Simulation summary

Calculations on a Zn atom (bonded to 3 O; to 4 O without the defect; 2.51 Å from the defect) at an O vacancy (charge 0; the missing O was bonded to 1 In, 1 Ga and 2 Zn; nearest metals Ga at 1.7 Å, Zn at 2.0 Å, In at 2.4 Å, Zn at 2.5 Å and Ga at 3.2 Å) in a-InGaZnO (In:Ga:Zn = 3:2:1) with LAK on r2SCAN geometries (remark: such values missed their lab check; a learned potential made the glass) yield a ⁶⁷Zn C_Q of 53.4 MHz. Calculations on a Ge atom (bonded to 2 Si at 2.40 to 2.41 Å and 2 Ge at 2.43 to 2.44 Å; 3.9 Å from the defect's centre; 4.9 Å into the Si0.5Ge0.5 from the interface) at a Si vacancy (charge -1; spin moment 1 μB; 2.1 Å into the Si0.5Ge0.5 from the interface) in a stack of pseudomorphic Si0.5Ge0.5 on Si(001) with PBEsol ΔSCF on HSE06 geometries (remark: atoms' shifts narrowly missed their lab check; one small model of the interface; the mean of any spin-split line) yield a Ge 2p binding energy shift with respect to the same atom without the defect of -0.29 eV. With PBEsol on HSE06 geometries, we obtain for a La–N defect pair (LaZr–NO) in baddeleyite (ZrO₂) (charge +1, spin 1/2, on the O site with 3 Zr at a mean 2.09 Å, about C1 symmetry, nucleus: Zr with 6 O at 2.06 to 2.29 Å and 1 N at 2.31 Å, 2.31 Å from the atom with the most spin) a ⁹¹Zr quadrupole coupling constant CQ of 34.1 MHz and a net unpaired spin inside the atomic Voronoi polyhedron of -0.005 electrons. With r2SCAN+rVV10, we obtain for HfCp(NMe2)3 adsorbed on bare GaAs(110) (undissociated, 0.74 molecules/nm²) a shortest bond from adsorbate N to surface Ga of 2.05 Å, a largest-magnitude change in Hf-N bond length on adsorption (signed) of 0.248 Å, a largest-magnitude change in Hf-C bond length on adsorption (signed) of -0.046 Å and a largest-magnitude change in C-N bond length on adsorption (signed) of 0.033 Å. Calculations on the reaction Ga-O + HCl → Ga-Cl + H-O of one molecule with one Ga-O bond in a-InGaZnO₄ (at a 1.87 Å Ga–O bond taken as representative, attacked Ga coordinated to 5 O, leaving O to 1 Ga, 2 Zn and 1 In at angles of 103°, 106° and 131° to the bond) with PBE0-D3(BJ) on r2SCAN+rVV10 geometries (remark: the same calculation in r2SCAN+rVV10 missed its lab check on reaction energies; a learned potential made the glass; other bonds change too; the search is unsure in glasses with a metal; the molecule falls apart with no barrier; the attacked bond doesn't fully break) yield a reaction energy ΔE referenced to the isolated molecule and the bare glass, negative if favorable of 1.60 eV. With collision-limit rate theory on ωB97M-V//ωB97X-D3(BJ), we obtain for the gas-phase protolysis RhH2Cl + H2 → RhH3 + HCl (remark: this method missed its lab check on rates; no saddle was found, and the real rate may be far lower) a log10 of an upper limit on the rate constant (cm³ molecule⁻¹ s⁻¹) at 100 °C in the high-pressure limit of -12.3, a log10 of an upper limit on the rate constant (cm³ molecule⁻¹ s⁻¹) at 200 °C in the high-pressure limit of -11.6, a log10 of an upper limit on the rate constant (cm³ molecule⁻¹ s⁻¹) at 300 °C in the high-pressure limit of -11.1 and a log10 of an upper limit on the rate constant (cm³ molecule⁻¹ s⁻¹) at 400 °C in the high-pressure limit of -10.8. Calculations on an Al–H defect pair (Al_Hf–Hᵢ) in HfZrO₄ (space group Pc, #7) (polar orthorhombic phase, Hf and Zr in alternate (001) planes, charge -1, spin 1/2, about C1 symmetry, nucleus: Zr with 7 O at 2.06 to 2.48 Å, with the most spin) with PBEsol on HSE06 geometries (remark: hardly checked against measurements for such a metal; this charge is never the stable one; much of the isotropic part may be the PAW potential's error; the isotropic part is numerically unsure by about 3 MHz; the orbital term is left out, and may be large; the isotropic part lacks core polarization) yield an isotropic hyperfine parameter a for zirconium-91 of 39.6 MHz. With HSE06 on r2SCAN geometries, we obtain for interstitial Ca at the perfect 60° dislocation in cubic Si (space group Fd3̄m, #227) (Burgers vector 1/2⟨110⟩, line along ⟨110⟩, glide plane (111), core structure: glide set, with a 5/7 ring and its core atoms paired along the line, one defect per 15.4 Å of line) (remark: the same calculation in r2SCAN missed its lab check) a binding energy to the dislocation in charge state +2 (positive = attractive) of 2.83 eV. With DD-r2SCAN, we obtain for a Hf substitutional on Y (HfY) in cubic Y₂O₃ (yttrium site having 6 oxygen neighbours, mean distance 2.28 Å, excess of spin-up over spin-down worth 0 μB at charge +1 and 1 μB at charge 0, charge +1 relaxed to a metastable form) a transition level ε(0/+) measured from the VBM of 5.89 eV and a transition level ε(0/+) measured down from the CBM of 0.92 eV. Calculations on In-site C in the core of the 30° In-core Shockley partial in cubic InP (space group F4̄3m, #216) (Burgers vector 1/6⟨112⟩, line along ⟨110⟩, glide plane (111), core structure: glide set, with its core atoms paired along the line, one defect per 16.7 Å of line) with HSE06 on r2SCAN geometries (remark: not checked against measurements) yield a most stable charge state at the dislocation core with the Fermi level 65% of the way up the gap of 1 e, a most stable charge state in the bulk with the Fermi level 65% of the way up the gap of 1 e, an ε(+1/0) − E_VBM in the bulk of 1.07 eV and an ε(0/-1) − E_VBM in the bulk of 1.28 eV. With r2SCAN molecular dynamics, we obtain for a recoil event initiated on the antimony sublattice of Sb₂Te₃ (Bi2Te3-type, 6 Te nearest neighbours, 140 atoms, 0 K, lattice fixed at r2SCAN+rVV10, PKA launched about 3° off [0001], 53° away from a bonded neighbour, passing 2.2 Å from the Te atom lying 4.8 Å ahead) (remark: not checked against measurements) a threshold displacement energy for any permanent damage of 4.19 eV. With r2SCAN+rVV10, we obtain for one Ca atom on free-standing pristine monolayer 1H-MoSe2 (where it lands) (remark: the spin state depends on the k-mesh) a site-projected moment of Ca (Hirshfeld scheme) of 0.57 μB and a total spin magnetic moment of 2 μB. Calculations on the reaction Rh(EtCp)(chd)* → Rh(cyclo[C(CHCH3)CHCHCHCH])(chd)* + H* on Rh(211) precovered with 1.1 (EtCp) per nm² (1.78 nm² cell, chd: 1,3-cyclohexadiene) with optB88-vdW//rev-vdW-DF2 (remark: the same calculation in rev-vdW-DF2 missed its lab check on clean surfaces' barriers; DFT didn't follow the whole path) yield an ETS relative to the gas-phase reactant of -2.54 eV. Calculations on P migration by the interstitial mechanism in TiSi2 (space group Cmcm) (at rest P takes a site of Si and pushes that atom out, at the highest saddle for diffusion along [001], P next to 4 Si and 4 Ti, host Si displaced off the lattice sites) with r2SCAN meta-GGA yield an energy ħω of the lower of the two P modes transverse to the diffusion path (frozen lattice) of 39 meV and a vibrational quantum of P for the higher of two modes orthogonal to the reaction coordinate (rigid host) of 54 meV. Calculations on the reaction of gaseous MoBr₄ with 6 Si₂Cl₆(g) to give solid MoSi₂, 4 SiBrCl₃(g) and 6 SiCl₄(g) with ωB97M(2) with measured sublimation enthalpies and rev-vdW-DF2's formation energy of the solid (remark: the same calculation in ωB97M-V missed its lab check) yield a ΔH(298 K) of reaction of -5.42 eV. With PBEsol on r2SCAN+rVV10 geometries, we obtain for a short-circuited Ru(0001)/ZrO₂(111)/Ru(0001) capacitor with a polar Pca2_1 film (6 cation planes thick, hcp Ru strained to fit the film, abrupt single-domain model, polarization counted from cubic fluorite, with 1 O added for each outermost cation at its top interface, at the bottom electrode) (remark: the same calculation in r2SCAN+rVV10 missed its lab check; includes any change in the interface's bonding) a change in electron Schottky barrier height on polarization reversal (P away from minus toward the electrode) of -0.28 eV.